Calculations on Ti2WC2Si in P3m1, #156 with r2SCAN+rVV10 yield a D(E) averaged from about 0.4 eV below to about 0.4 eV above EF of 0.373 states/eV per atom.